r²SCAN gives CoCrTi2(110) surface [P4/mmm, tetragonal] (film thickness 6.3 Å) (remark: doubtful) a surface energy of 1.99 J/m2.
GGA-PBEsol predicts that Ru3V2Ge2(11-20) surface [R3m, rhombohedral] (film thickness 4.1 Å) has a surface energy of 2.17 J/m2.
HSE predicts that Co2Sc2Si(100) surface [C2/c, monoclinic] (film thickness 12.7 Å) (remark: doubtful: it includes the strain energy of another functional's geometry) has a surface energy of 1.88 J/m2.
SCAN+rVV10 predicts that PdTiSi(001) surface [Pnma, orthorhombic] (film thickness 14.7 Å) (remark: doubtful: it includes the strain energy of another functional's geometry) has a surface energy of 2.66 J/m2.
r²SCAN+rVV10 predicts that Heusler AlFe2Mn(110) surface (film thickness 7.9 Å) (remark: not the ground state; doubtful: it includes the strain energy of another functional's geometry) has a surface energy of 2.31 J/m2.
GGA-PBEsol gives Ni3CoRu2(11-20) surface [P3m1, trigonal] (film thickness 7.8 Å) a surface energy of 2.86 J/m2.
r²SCAN predicts that the (001) face of cadmium diarsenide (CdAs2) [P21/c, monoclinic] (film thickness 8.2 Å) has a surface energy of 0.47 J/m2.
MACE-MPA-0 (machine-learned potential) predicts that MnWTa2(110) surface [P4/mmm, tetragonal] (film thickness 8.8 Å) has a surface energy of 2.71 J/m2.
DFT-LDA gives the (100) surface of NiAl2 [C2/m] (19.3 Å film) (remark: doubtful: it includes the strain energy of another functional's geometry) a surface energy of 1.38 J/m2.
GGA-PBEsol predicts that Sn2Ga2In3(100) surface [C2/m, monoclinic] (film thickness 10.2 Å) has a surface energy of 0.53 J/m2.
r²SCAN predicts that the (010) surface of Ni2B [Pnma] (9.6 Å film) has a surface energy of 2.49 J/m2.
r²SCAN+SOC gives CdPb2S3(001) surface [Cmcm, orthorhombic] (film thickness 8.7 Å) (remark: doubtful: it includes the strain energy of another functional's geometry) a surface energy of 0.26 J/m2.
rev-vdW-DF2 predicts that Sn2Au3Ge2(001) surface [C2/m, monoclinic] (film thickness 18.7 Å) (remark: doubtful: it includes the strain energy of another functional's geometry) has a surface energy of 0.97 J/m2.
DFT-LDA gives the (001) surface of SrAg2GeS4 [I222] (11.4 Å film) (remark: doubtful: it includes the strain energy of another functional's geometry) a surface energy of 0.51 J/m2.
HSE predicts that the (11-20) surface of LaTlSSe [R3m] (10.7 Å film) has a surface energy of 0.58 J/m2.
CHGNet 0.3.0 (machine-learned potential) gives the (001) surface of A15 Fe [Pm-3n] (7.2 Å film) a surface energy of 1.62 J/m2. When Fe (Im-3m) is measured, the mean surface energy is 2.1 J/m² (generally measured just below the melting point).
MACE-MPA-0 (machine-learned potential) predicts that the (110) face of cadmium selenide (CdSe) [P42/mnm, tetragonal] (film thickness 7.9 Å) has a surface energy of 0.23 J/m2.
GGA-PBEsol predicts that the (101) surface of Ta5Fe [P4/mmm] (12.1 Å film) has a surface energy of 2.87 J/m2.
N12 predicts that the (100) surface of TaRuCu2 [I4/mmm] (7.3 Å film) (remark: doubtful: it includes the strain energy of another functional's geometry) has a surface energy of 2.44 J/m2.
PET-OMAD-S (machine-learned potential) gives GaZnNb(100) surface [P4/nmm, tetragonal] (film thickness 7.3 Å) a surface energy of 1.89 J/m2.
GGA-PBEsol gives Zr3N2(100) surface [Immm, orthorhombic] (film thickness 9.8 Å) a surface energy of 2.78 J/m2.
HISS gives Al3V2(100) surface [P4/m, tetragonal] (film thickness 9.0 Å) (remark: doubtful: it includes the strain energy of another functional's geometry) a surface energy of 2.33 J/m2.
r²SCAN gives GaMoO3(010) surface [C2/c, monoclinic] (film thickness 9.1 Å) (remark: not the ground state; doubtful: the cell's symmetry or starting geometry may have kept it from a lower structure) a surface energy of 1.16 J/m2.
DFT-LDA predicts that V2Sc(101) surface [I4/mmm, tetragonal] (film thickness 9.0 Å) (remark: doubtful: it includes the strain energy of another functional's geometry) has a surface energy of 2.03 J/m2.
HSE predicts that SnAu9(100) surface [C2/m, monoclinic] (film thickness 18.6 Å) (remark: doubtful: it includes the strain energy of another functional's geometry) has a surface energy of 0.95 J/m2.
r²SCAN gives CoAuS2(10-10) surface [R-3m, rhombohedral] (film thickness 4.8 Å) (remark: doubtful) a surface energy of 0.96 J/m2.
HSE gives Co5Mo(10-10) surface [P-62m, hexagonal] (film thickness 15.1 Å) (remark: doubtful: it includes the strain energy of another functional's geometry) a surface energy of 1.44 J/m2.
GGA-PBEsol predicts that Zn4CdS2Te3(010) surface [Cm, monoclinic] (film thickness 6.2 Å) has a surface energy of 0.37 J/m2.
MACE-MPA-0 (machine-learned potential) gives Ni5Pd2Fe(100) surface [I4/mmm, tetragonal] (film thickness 5.5 Å) a surface energy of 1.99 J/m2.
r²SCAN gives Ni2BaSi(11-20) surface [R-3m, rhombohedral] (film thickness 12.0 Å) a surface energy of 1.03 J/m2.
GGA-PBEsol predicts that GaCu4Y5(110) surface [P4/mmm, tetragonal] (film thickness 4.9 Å) has a surface energy of 1.18 J/m2.
HSE gives Sn4Ni2Ca3(010) surface [C2/m, monoclinic] (film thickness 4.6 Å) (remark: doubtful: it includes the strain energy of another functional's geometry) a surface energy of 0.86 J/m2.